Q: What does RPBE//r2SCAN+rVV10 give for the etch step *In + *PH2 + HCl(g) → *In-Cl + PH3(g) (HCl turning PH2 into PH3; once the site has reacted with 2 HCl) on bare InP(110) surface (1.47 nm² surface cell) (remark: not checked against measurements; a better way to the gas may need less; the reference surface relaxed to a lower form)?
A: The product desorption energy is -0.43 eV.